First-principles data

Task: estimate the r²SCAN+rVV10 result for the (110) facet of ordered GeTe₀.₅Se₀.₅S [#5].
Answer: specific surface energy 0.50 J m⁻²